| formula | symmetry | method | volume [Å³ per atom] |
|---|---|---|---|
| CaTa₄S₈ | P6₃/mmc | r2SCAN | 21 |